With DFT-r2SCAN, we obtain for monoclinic LuH2Se2Cl (space group #11) (remark: without LO-TO splitting) a top zone-centre optical mode of 2395 cm-1.
With rVV10, we obtain for monoclinic Ge2S3Se (space group #6) (-2% (100) biaxial strain) (remark: without LO-TO splitting) a top zone-centre optical mode of 351 cm-1.
With DFT-PBEsol, we obtain for rhombohedral Ti2Cu3Ga intermetallic (space group #166) (remark: without LO-TO splitting) a top zone-centre optical mode of 349 cm-1.
With rev-vdW-DF2, we obtain for tetragonal La2O2BrI (space group #99) (remark: without LO-TO splitting) a top zone-centre optical mode of 448 cm-1.
With DFT-PBEsol, we obtain for trigonal niobium vanadium indium carbide NbVInC (space group #164) (remark: without LO-TO splitting) a top zone-centre optical mode of 683 cm-1.
Calculations on ZrSi3CGe3 (space group R3m) with MACE-MPA-0 (machine-learned potential) (remark: without LO-TO splitting) yield a top zone-centre optical mode of 479 cm-1.
With PET-OMat-S (machine-learned potential), we obtain for orthorhombic iridium silicide Ir5Si (space group #65) (remark: without LO-TO splitting) a top zone-centre optical mode of 236 cm-1.
With DFT-PBEsol, we obtain for orthorhombic LaGaO3 (space group Pnma) (-0.75% biaxial strain in the (001) plane) (remark: without LO-TO splitting) a top zone-centre optical mode of 695 cm-1.
Calculations on monoclinic W2Nb2Si3Ge (space group #6) with DFT-PBEsol (remark: without LO-TO splitting) yield a top zone-centre optical mode of 430 cm-1.
With r2SCAN+D3(BJ), we obtain for rhombohedral Hf3S3Se2Te (space group #146) (remark: without LO-TO splitting) a top zone-centre optical mode of 298 cm-1.
With DFT-PBEsol, we obtain for rhombohedral Nb2NiAl3 intermetallic (space group #166) (remark: without LO-TO splitting) a top zone-centre optical mode of 538 cm-1.
With DFT-PBEsol, we obtain for tetragonal Pd2Ni intermetallic (space group #139) (+2% strain applied along the [001] axis) (remark: without LO-TO splitting) a top zone-centre optical mode of 236 cm-1.